Relaxed structures from a DFT study of a neutral As atom on Si's site in clean Si(001)-2×1, strained by +1.5% in its plane

They can include metastable forms, forms that only their symmetry keeps from distorting, and reference structures, such as a clean host or a free molecule. Many lattices were held, and may come from another functional. Learned potentials proposed many of the starting structures, and made any amorphous part.

A slab (1 As, 32 H and 223 Si atoms, net moment 1 μB), relaxed in r2SCAN+rVV10 with the first 64 atoms held:
256
Lattice="15.6054 0 0 0 15.6054 0 0 0 30" pbc="T T F"
H 1.144 1.951 6
H 2.758 1.951 6
H 5.045 1.951 6
H 6.659 1.951 6
H 8.946 1.951 6
H 10.56 1.951 6
H 12.848 1.951 6
H 14.462 1.951 6
H 1.144 5.852 6
H 2.758 5.852 6
H 5.045 5.852 6
H 6.659 5.852 6
H 8.946 5.852 6
H 10.56 5.852 6
H 12.848 5.852 6
H 14.462 5.852 6
H 1.144 9.753 6
H 2.758 9.753 6
H 5.045 9.753 6
H 6.659 9.753 6
H 8.946 9.753 6
H 10.56 9.753 6
H 12.848 9.753 6
H 14.462 9.753 6
H 1.144 13.655 6
H 2.758 13.655 6
H 5.045 13.655 6
H 6.659 13.655 6
H 8.946 13.655 6
H 10.56 13.655 6
H 12.848 13.655 6
H 14.462 13.655 6
Si 0 1.951 6.955
Si 3.901 1.951 6.955
Si 7.803 1.951 6.955
Si 11.704 1.951 6.955
Si 0 5.852 6.955
Si 3.901 5.852 6.955
Si 7.803 5.852 6.955
Si 11.704 5.852 6.955
Si 0 9.753 6.955
Si 3.901 9.753 6.955
Si 7.803 9.753 6.955
Si 11.704 9.753 6.955
Si 0 13.655 6.955
Si 3.901 13.655 6.955
Si 7.803 13.655 6.955
Si 11.704 13.655 6.955
Si 0 0 8.3
Si 3.901 0 8.3
Si 7.803 0 8.3
Si 11.704 0 8.3
Si 0 3.901 8.3
Si 3.901 3.901 8.3
Si 7.803 3.901 8.3
Si 11.704 3.901 8.3
Si 0 7.803 8.3
Si 3.901 7.803 8.3
Si 7.803 7.803 8.3
Si 11.704 7.803 8.3
Si 0 11.704 8.3
Si 3.901 11.704 8.3
Si 7.803 11.704 8.3
Si 11.704 11.704 8.3
Si 1.951 0 9.638
Si 5.852 0 9.648
Si 9.754 0 9.639
Si 13.655 0 9.647
Si 1.95 3.901 9.639
Si 5.852 3.901 9.648
Si 9.753 3.901 9.639
Si 13.655 3.901 9.648
Si 1.951 7.803 9.639
Si 5.852 7.802 9.648
Si 9.754 7.803 9.639
Si 13.655 7.802 9.648
Si 1.95 11.704 9.639
Si 5.852 11.704 9.648
Si 9.753 11.704 9.639
Si 13.654 11.704 9.648
Si 1.951 1.95 10.978
Si 5.852 1.95 10.995
Si 9.753 1.951 10.979
Si 13.655 1.95 10.995
Si 1.95 5.852 10.979
Si 5.851 5.852 10.995
Si 9.753 5.852 10.979
Si 13.654 5.852 10.995
Si 1.95 9.754 10.979
Si 5.851 9.753 10.995
Si 9.753 9.754 10.979
Si 13.654 9.753 10.995
Si 1.951 13.655 10.978
Si 5.852 13.655 10.995
Si 9.753 13.655 10.979
Si 13.654 13.655 10.995
Si 0.01 1.95 12.33
Si 3.892 1.951 12.33
Si 7.812 1.95 12.33
Si 11.694 1.952 12.33
Si 0.009 5.852 12.33
Si 3.891 5.852 12.331
Si 7.812 5.852 12.33
Si 11.694 5.852 12.33
Si 0.009 9.753 12.33
Si 3.891 9.754 12.331
Si 7.811 9.753 12.33
Si 11.694 9.755 12.33
Si 0.01 13.656 12.33
Si 3.891 13.656 12.33
Si 7.812 13.656 12.33
Si 11.694 13.656 12.33
Si 0.011 0 13.675
Si 3.886 0.001 13.675
Si 7.812 0 13.675
Si 11.686 0.001 13.674
Si 0.018 3.9 13.672
Si 3.892 3.901 13.674
Si 7.821 3.901 13.673
Si 11.695 3.902 13.674
Si 0.009 7.803 13.674
Si 3.883 7.803 13.674
Si 7.811 7.803 13.675
Si 11.685 7.804 13.673
Si 0.018 11.705 13.672
Si 3.891 11.706 13.674
Si 7.821 11.705 13.673
Si 11.695 11.706 13.674
Si 1.949 0.001 15.048
Si 5.848 0.001 14.992
Si 9.749 0.001 15.048
Si 13.65 0.001 14.988
Si 1.955 3.901 15.046
Si 5.858 3.901 14.988
Si 9.758 3.901 15.047
Si 13.662 3.901 14.988
Si 1.946 7.803 15.047
Si 5.846 7.803 14.99
Si 9.748 7.803 15.048
Si 13.647 7.803 14.988
Si 1.955 11.706 15.046
Si 5.858 11.705 14.987
Si 9.758 11.705 15.046
Si 13.662 11.706 14.988
Si 5.855 1.953 16.323
Si 13.656 1.951 16.321
Si 5.852 5.851 16.32
Si 13.655 5.852 16.318
Si 5.852 9.756 16.32
Si 13.655 9.755 16.319
Si 5.855 13.654 16.322
Si 13.656 13.656 16.32
Si 1.954 1.952 16.402
Si 9.754 1.951 16.402
Si 1.95 5.851 16.401
Si 9.752 5.852 16.401
Si 1.95 9.755 16.4
Si 9.752 9.755 16.401
Si 1.954 13.655 16.402
Si 9.754 13.655 16.402
Si 15.565 1.949 17.703
Si 3.947 1.955 17.707
Si 7.763 1.953 17.708
Si 11.748 1.951 17.704
Si 11.747 5.848 17.701
Si 3.943 5.85 17.703
Si 7.759 5.851 17.704
Si 15.562 5.853 17.703
Si 3.943 9.756 17.703
Si 7.759 9.756 17.704
Si 11.747 9.758 17.701
Si 15.562 9.754 17.703
Si 3.947 13.652 17.706
Si 7.763 13.654 17.708
Si 11.748 13.655 17.704
Si 15.564 13.659 17.703
Si 3.987 0.001 19.042
Si 7.769 0.001 19.049
Si 11.786 0.001 19.045
Si 15.524 3.9 19.041
Si 3.984 7.803 19.038
Si 7.762 7.803 19.041
Si 11.787 7.803 19.034
Si 15.574 7.804 19.048
Si 15.524 11.707 19.041
Si 15.57 0.001 19.052
Si 3.942 3.905 19.055
Si 7.726 3.904 19.051
Si 11.737 3.9 19.05
Si 3.943 11.702 19.055
Si 7.726 11.703 19.052
Si 11.737 11.707 19.05
Si 9.784 7.803 20.244
Si 1.986 0.001 20.261
Si 9.786 0 20.264
Si 1.919 3.903 20.26
Si 9.726 3.902 20.277
Si 1.988 7.804 20.261
Si 1.919 11.706 20.26
Si 9.727 11.704 20.277
Si 5.88 0.002 20.509
Si 13.68 0.002 20.514
Si 5.832 3.91 20.521
Si 13.628 3.896 20.506
Si 5.874 7.804 20.504
Si 13.679 7.805 20.501
Si 5.832 11.697 20.521
Si 13.628 11.712 20.505
Si 9.751 1.945 21.583
Si 1.948 1.952 21.573
Si 1.955 5.853 21.574
Si 9.731 5.866 21.56
Si 9.732 9.74 21.56
Si 1.955 9.756 21.574
Si 1.949 13.655 21.573
Si 9.752 13.661 21.583
Si 5.847 1.951 21.9
Si 13.65 1.952 21.907
Si 5.865 5.867 21.911
Si 13.668 5.853 21.887
Si 5.865 9.741 21.911
Si 13.668 9.756 21.886
Si 5.848 13.657 21.9
Si 13.65 13.657 21.907
Si 11.577 1.838 23.123
Si 3.776 1.853 23.112
Si 0.12 2.053 23.113
Si 7.915 2.051 23.114
Si 0.126 5.749 23.113
Si 7.958 5.847 23.088
Si 11.582 5.882 23.07
Si 3.786 5.957 23.113
Si 3.785 9.653 23.113
Si 11.582 9.728 23.07
Si 7.959 9.759 23.088
Si 0.127 9.858 23.112
Si 0.12 13.554 23.113
Si 7.915 13.555 23.114
Si 3.776 13.758 23.112
Si 11.578 13.771 23.124
Si 0.998 0.001 23.84
Si 2.903 3.907 23.841
Si 10.668 3.873 23.835
Si 0.998 7.804 23.84
Si 2.904 11.705 23.84
Si 10.669 11.737 23.836
Si 8.795 0.001 23.853
Si 10.806 7.805 24.197
Si 3.223 0.003 24.521
Si 11.021 0.002 24.536
Si 0.676 3.901 24.526
Si 8.454 3.946 24.451
Si 3.221 7.805 24.519
As 8.402 7.803 24.475
Si 0.676 11.706 24.526
Si 8.454 11.661 24.452

A slab (1 As, 32 H and 223 Si atoms, net moment 1 μB), relaxed in r2SCAN+rVV10 with the first 64 atoms held:
256
Lattice="15.6054 0 0 0 15.6054 0 0 0 30" pbc="T T F"
H 1.144 1.951 6
H 2.758 1.951 6
H 5.045 1.951 6
H 6.659 1.951 6
H 8.946 1.951 6
H 10.56 1.951 6
H 12.848 1.951 6
H 14.462 1.951 6
H 1.144 5.852 6
H 2.758 5.852 6
H 5.045 5.852 6
H 6.659 5.852 6
H 8.946 5.852 6
H 10.56 5.852 6
H 12.848 5.852 6
H 14.462 5.852 6
H 1.144 9.753 6
H 2.758 9.753 6
H 5.045 9.753 6
H 6.659 9.753 6
H 8.946 9.753 6
H 10.56 9.753 6
H 12.848 9.753 6
H 14.462 9.753 6
H 1.144 13.655 6
H 2.758 13.655 6
H 5.045 13.655 6
H 6.659 13.655 6
H 8.946 13.655 6
H 10.56 13.655 6
H 12.848 13.655 6
H 14.462 13.655 6
Si 0 1.951 6.955
Si 3.901 1.951 6.955
Si 7.803 1.951 6.955
Si 11.704 1.951 6.955
Si 0 5.852 6.955
Si 3.901 5.852 6.955
Si 7.803 5.852 6.955
Si 11.704 5.852 6.955
Si 0 9.753 6.955
Si 3.901 9.753 6.955
Si 7.803 9.753 6.955
Si 11.704 9.753 6.955
Si 0 13.655 6.955
Si 3.901 13.655 6.955
Si 7.803 13.655 6.955
Si 11.704 13.655 6.955
Si 0 0 8.3
Si 3.901 0 8.3
Si 7.803 0 8.3
Si 11.704 0 8.3
Si 0 3.901 8.3
Si 3.901 3.901 8.3
Si 7.803 3.901 8.3
Si 11.704 3.901 8.3
Si 0 7.803 8.3
Si 3.901 7.803 8.3
Si 7.803 7.803 8.3
Si 11.704 7.803 8.3
Si 0 11.704 8.3
Si 3.901 11.704 8.3
Si 7.803 11.704 8.3
Si 11.704 11.704 8.3
Si 1.95 0 9.638
Si 5.852 -0.001 9.647
Si 9.753 0 9.639
Si 13.654 0 9.647
Si 1.951 3.901 9.639
Si 5.852 3.901 9.647
Si 9.754 3.901 9.639
Si 13.655 3.901 9.648
Si 1.95 7.803 9.639
Si 5.852 7.802 9.647
Si 9.753 7.802 9.639
Si 13.654 7.803 9.648
Si 1.951 11.704 9.639
Si 5.852 11.703 9.647
Si 9.754 11.704 9.639
Si 13.655 11.704 9.648
Si 5.851 1.95 10.994
Si 1.949 1.95 10.978
Si 9.753 1.95 10.978
Si 13.654 1.95 10.995
Si 1.95 5.852 10.979
Si 5.852 5.852 10.994
Si 9.753 5.852 10.978
Si 13.654 5.852 10.995
Si 1.95 9.753 10.978
Si 5.852 9.753 10.995
Si 9.753 9.753 10.978
Si 13.654 9.753 10.995
Si 1.95 13.655 10.978
Si 5.851 13.654 10.994
Si 9.753 13.655 10.978
Si 13.654 13.655 10.995
Si 0.008 1.949 12.33
Si 3.891 1.95 12.33
Si 7.811 1.95 12.329
Si 11.693 1.949 12.33
Si 0.009 5.851 12.33
Si 3.892 5.853 12.33
Si 7.812 5.851 12.33
Si 11.694 5.852 12.33
Si 0.008 9.753 12.33
Si 3.891 9.753 12.33
Si 7.812 9.753 12.33
Si 11.694 9.753 12.33
Si 0.008 13.655 12.33
Si 3.891 13.655 12.33
Si 7.811 13.654 12.329
Si 11.693 13.656 12.33
Si 0.015 -0.001 13.675
Si 3.89 0 13.674
Si 7.819 -0.001 13.672
Si 11.692 0 13.676
Si 0.009 3.899 13.673
Si 3.883 3.901 13.672
Si 7.811 3.9 13.674
Si 11.685 3.901 13.672
Si 0.016 7.802 13.674
Si 3.892 7.803 13.674
Si 7.821 7.802 13.673
Si 11.695 7.803 13.675
Si 0.009 11.705 13.673
Si 3.883 11.704 13.672
Si 7.812 11.704 13.674
Si 11.685 11.705 13.672
Si 1.953 -0.001 15.046
Si 5.857 0 14.988
Si 9.755 -0.001 15.047
Si 13.657 0 14.993
Si 1.946 3.9 15.044
Si 5.846 3.9 14.988
Si 9.748 3.899 15.046
Si 13.648 3.899 14.986
Si 1.955 7.802 15.046
Si 5.858 7.802 14.988
Si 9.758 7.802 15.047
Si 13.66 7.803 14.991
Si 1.946 11.704 15.044
Si 5.846 11.704 14.988
Si 9.748 11.704 15.046
Si 13.648 11.706 14.987
Si 5.851 1.95 16.32
Si 13.649 1.952 16.323
Si 13.655 5.848 16.319
Si 5.853 5.852 16.319
Si 5.853 9.753 16.319
Si 13.655 9.757 16.319
Si 5.85 13.655 16.321
Si 13.649 13.653 16.324
Si 9.75 1.95 16.401
Si 1.949 1.95 16.4
Si 1.951 5.85 16.398
Si 9.754 5.85 16.4
Si 1.951 9.754 16.399
Si 9.754 9.754 16.4
Si 1.949 13.654 16.4
Si 9.75 13.654 16.402
Si 3.942 1.948 17.703
Si 11.74 1.949 17.708
Si 7.758 1.95 17.705
Si 15.561 1.952 17.702
Si 7.762 5.849 17.703
Si 11.748 5.846 17.702
Si 15.564 5.848 17.701
Si 3.944 5.85 17.701
Si 3.944 9.753 17.7
Si 7.762 9.756 17.703
Si 11.747 9.757 17.702
Si 15.564 9.756 17.702
Si 3.942 13.656 17.703
Si 7.758 13.655 17.705
Si 11.74 13.655 17.708
Si 15.561 13.653 17.702
Si 7.719 0 19.047
Si 15.519 0 19.04
Si 3.984 3.9 19.041
Si 15.568 3.9 19.049
Si 3.936 7.802 19.042
Si 7.73 7.802 19.04
Si 11.752 7.802 19.034
Si 15.526 7.802 19.037
Si 3.984 11.704 19.042
Si 15.568 11.704 19.049
Si 3.933 -0.001 19.051
Si 11.731 -0.001 19.053
Si 7.767 3.9 19.051
Si 11.776 3.899 19.053
Si 7.767 11.704 19.05
Si 11.776 11.704 19.053
Si 9.742 7.802 20.248
Si 1.911 -0.001 20.26
Si 9.715 0 20.271
Si 1.984 3.899 20.259
Si 9.775 3.89 20.281
Si 1.92 7.802 20.258
Si 1.984 11.705 20.259
Si 9.775 11.714 20.281
Si 13.625 -0.001 20.506
Si 5.879 3.896 20.51
Si 13.679 3.896 20.511
Si 5.827 7.8 20.498
Si 13.633 7.801 20.501
Si 5.879 11.706 20.509
Si 13.679 11.707 20.511
Si 5.822 15.604 20.513
Si 1.946 1.95 21.574
Si 9.739 1.942 21.591
Si 1.952 5.851 21.57
Si 9.775 5.86 21.556
Si 9.775 9.744 21.556
Si 1.952 9.753 21.57
Si 1.946 13.655 21.573
Si 9.739 13.664 21.591
Si 5.848 1.948 21.906
Si 13.651 1.945 21.9
Si 5.843 5.855 21.891
Si 13.66 5.854 21.892
Si 5.842 9.746 21.89
Si 13.661 9.749 21.892
Si 5.849 13.653 21.905
Si 13.651 13.659 21.9
Si 7.943 5.909 23.048
Si 7.942 9.692 23.048
Si 0.117 1.846 23.113
Si 7.912 1.841 23.128
Si 3.774 2.049 23.111
Si 11.579 2.032 23.11
Si 3.777 5.749 23.114
Si 11.58 5.752 23.089
Si 0.123 5.951 23.107
Si 0.124 9.65 23.109
Si 3.777 9.853 23.114
Si 11.581 9.851 23.088
Si 3.775 13.553 23.111
Si 11.579 13.574 23.109
Si 0.117 13.755 23.113
Si 7.913 13.761 23.128
Si 10.686 0.001 23.837
Si 0.998 3.897 23.839
Si 8.811 3.879 23.83
Si 2.898 7.801 23.842
Si 0.997 11.703 23.839
Si 8.808 11.721 23.829
Si 2.896 15.604 23.843
Si 10.862 7.802 23.933
Si 3.224 3.898 24.524
Si 11.03 3.897 24.485
Si 0.671 7.8 24.52
As 8.517 7.8 24.477
Si 3.224 11.705 24.523
Si 11.028 11.707 24.481
Si 0.67 15.603 24.525
Si 8.466 15.604 24.546

A slab (1 As, 32 H and 223 Si atoms, net moment 1 μB), relaxed in r2SCAN+rVV10 with the first 64 atoms held:
256
Lattice="15.6054 0 0 0 15.6054 0 0 0 30" pbc="T T F"
H 1.144 1.951 6
H 2.758 1.951 6
H 5.045 1.951 6
H 6.659 1.951 6
H 8.946 1.951 6
H 10.56 1.951 6
H 12.848 1.951 6
H 14.462 1.951 6
H 1.144 5.852 6
H 2.758 5.852 6
H 5.045 5.852 6
H 6.659 5.852 6
H 8.946 5.852 6
H 10.56 5.852 6
H 12.848 5.852 6
H 14.462 5.852 6
H 1.144 9.753 6
H 2.758 9.753 6
H 5.045 9.753 6
H 6.659 9.753 6
H 8.946 9.753 6
H 10.56 9.753 6
H 12.848 9.753 6
H 14.462 9.753 6
H 1.144 13.655 6
H 2.758 13.655 6
H 5.045 13.655 6
H 6.659 13.655 6
H 8.946 13.655 6
H 10.56 13.655 6
H 12.848 13.655 6
H 14.462 13.655 6
Si 0 1.951 6.955
Si 3.901 1.951 6.955
Si 7.803 1.951 6.955
Si 11.704 1.951 6.955
Si 0 5.852 6.955
Si 3.901 5.852 6.955
Si 7.803 5.852 6.955
Si 11.704 5.852 6.955
Si 0 9.753 6.955
Si 3.901 9.753 6.955
Si 7.803 9.753 6.955
Si 11.704 9.753 6.955
Si 0 13.655 6.955
Si 3.901 13.655 6.955
Si 7.803 13.655 6.955
Si 11.704 13.655 6.955
Si 0 0 8.3
Si 3.901 0 8.3
Si 7.803 0 8.3
Si 11.704 0 8.3
Si 0 3.901 8.3
Si 3.901 3.901 8.3
Si 7.803 3.901 8.3
Si 11.704 3.901 8.3
Si 0 7.803 8.3
Si 3.901 7.803 8.3
Si 7.803 7.803 8.3
Si 11.704 7.803 8.3
Si 0 11.704 8.3
Si 3.901 11.704 8.3
Si 7.803 11.704 8.3
Si 11.704 11.704 8.3
Si 1.95 0 9.639
Si 5.852 -0.001 9.647
Si 9.753 0 9.638
Si 13.654 0 9.647
Si 1.951 3.901 9.639
Si 5.852 3.901 9.647
Si 9.754 3.901 9.639
Si 13.655 3.901 9.647
Si 1.95 7.803 9.639
Si 5.852 7.803 9.647
Si 9.753 7.803 9.639
Si 13.654 7.803 9.647
Si 1.951 11.704 9.639
Si 5.852 11.704 9.647
Si 9.754 11.704 9.638
Si 13.655 11.704 9.647
Si 1.951 1.951 10.979
Si 5.853 1.95 10.994
Si 9.755 1.951 10.978
Si 13.655 1.951 10.995
Si 1.951 5.852 10.979
Si 5.853 5.852 10.994
Si 9.754 5.852 10.978
Si 13.654 5.852 10.994
Si 1.95 9.754 10.979
Si 5.853 9.753 10.995
Si 9.754 9.754 10.978
Si 13.654 9.754 10.994
Si 1.95 13.655 10.98
Si 5.853 13.654 10.994
Si 9.755 13.654 10.978
Si 13.655 13.655 10.994
Si 7.814 1.95 12.33
Si 0.009 1.95 12.33
Si 3.893 1.95 12.329
Si 11.695 1.951 12.33
Si 0.009 5.852 12.33
Si 3.893 5.853 12.329
Si 7.814 5.851 12.33
Si 11.695 5.854 12.33
Si 0.008 9.754 12.33
Si 3.893 9.754 12.33
Si 7.814 9.754 12.33
Si 11.695 9.754 12.33
Si 0.008 13.654 12.331
Si 3.893 13.655 12.329
Si 7.814 13.653 12.33
Si 11.696 13.655 12.33
Si 0.015 0 13.674
Si 3.893 0 13.673
Si 7.822 -0.002 13.672
Si 11.695 0 13.675
Si 0.008 3.901 13.674
Si 3.885 3.902 13.672
Si 7.814 3.9 13.674
Si 11.687 3.902 13.673
Si 0.017 7.803 13.673
Si 3.894 7.803 13.673
Si 7.823 7.802 13.672
Si 11.696 7.804 13.675
Si 0.009 11.704 13.675
Si 3.886 11.705 13.673
Si 7.815 11.704 13.676
Si 11.688 11.705 13.673
Si 13.658 0.002 14.993
Si 1.947 3.901 15.044
Si 5.847 3.901 14.987
Si 9.75 3.901 15.046
Si 13.648 3.902 14.989
Si 1.956 7.803 15.044
Si 5.861 7.804 14.987
Si 9.76 7.804 15.047
Si 13.661 7.805 14.991
Si 1.948 11.704 15.044
Si 5.848 11.705 14.989
Si 9.752 11.705 15.047
Si 13.649 11.707 14.991
Si 1.955 15.603 15.043
Si 5.86 15.603 14.987
Si 9.759 15.603 15.046
Si 5.853 1.948 16.317
Si 13.65 1.954 16.325
Si 5.855 5.853 16.318
Si 13.653 5.852 16.322
Si 5.857 9.753 16.32
Si 13.657 9.756 16.322
Si 5.856 13.655 16.323
Si 13.652 13.656 16.326
Si 1.947 1.948 16.395
Si 9.754 1.949 16.399
Si 1.95 5.852 16.396
Si 9.756 5.853 16.4
Si 1.953 9.753 16.398
Si 9.758 9.755 16.402
Si 1.951 13.654 16.398
Si 9.756 13.655 16.403
Si 3.94 1.94 17.695
Si 7.761 1.945 17.7
Si 11.741 1.951 17.71
Si 15.562 1.952 17.702
Si 3.944 5.852 17.697
Si 7.764 5.853 17.701
Si 11.745 5.853 17.708
Si 15.564 5.852 17.701
Si 3.946 9.753 17.7
Si 7.765 9.76 17.704
Si 11.749 9.758 17.707
Si 15.568 9.758 17.702
Si 3.943 13.653 17.7
Si 7.765 13.653 17.707
Si 11.745 13.657 17.712
Si 15.565 13.654 17.702
Si 7.726 -0.001 19.048
Si 15.52 0.001 19.041
Si 3.973 3.894 19.026
Si 7.769 3.898 19.038
Si 15.566 3.902 19.046
Si 3.936 7.8 19.043
Si 7.735 7.805 19.041
Si 11.748 7.805 19.048
Si 15.529 7.805 19.039
Si 3.989 11.703 19.04
Si 15.575 11.707 19.05
Si 3.932 15.6 19.046
Si 11.733 0.003 19.057
Si 11.776 3.904 19.055
Si 7.778 11.705 19.056
Si 11.784 11.706 19.055
Si 9.72 0 20.279
Si 1.981 3.897 20.256
Si 9.768 3.891 20.281
Si 1.922 7.803 20.262
Si 9.733 7.834 20.267
Si 1.991 11.705 20.26
Si 9.788 11.71 20.285
Si 1.914 15.602 20.261
Si 13.627 0.003 20.51
Si 5.874 3.87 20.48
Si 13.681 3.903 20.511
Si 5.833 7.819 20.496
Si 13.638 7.811 20.506
Si 5.883 11.7 20.507
Si 13.688 11.711 20.511
Si 5.821 15.59 20.503
Si 9.816 5.874 21.532
Si 1.945 1.949 21.571
Si 9.747 1.946 21.598
Si 1.958 5.847 21.566
Si 1.961 9.754 21.573
Si 9.769 9.765 21.599
Si 1.954 13.653 21.577
Si 9.755 13.661 21.59
Si 5.797 5.832 21.827
Si 5.835 1.936 21.888
Si 13.651 1.952 21.901
Si 13.665 5.861 21.888
Si 5.865 9.756 21.905
Si 13.666 9.759 21.897
Si 5.859 13.645 21.902
Si 13.656 13.662 21.901
Si 0.118 1.848 23.114
Si 7.889 1.793 23.11
Si 3.771 2.046 23.107
Si 11.582 2.047 23.117
Si 3.778 5.74 23.124
Si 11.594 5.789 23.099
As 7.936 5.902 23.058
Si 0.131 5.952 23.109
Si 7.934 9.647 23.112
Si 0.132 9.654 23.108
Si 3.791 9.856 23.111
Si 11.606 9.867 23.114
Si 3.787 13.548 23.113
Si 11.589 13.569 23.113
Si 7.927 13.733 23.114
Si 0.123 13.755 23.114
Si 8.852 3.802 23.743
Si 10.702 0.001 23.821
Si 1.002 3.897 23.84
Si 2.913 7.806 23.836
Si 10.743 7.833 23.833
Si 1.004 11.706 23.842
Si 8.814 11.687 23.811
Si 2.904 15.597 23.841
Si 3.229 3.888 24.534
Si 11.038 3.928 24.509
Si 0.689 7.802 24.517
Si 3.231 11.702 24.525
Si 11.034 11.715 24.513
Si 0.678 15.604 24.525
Si 8.478 15.578 24.536
Si 8.495 7.814 24.585
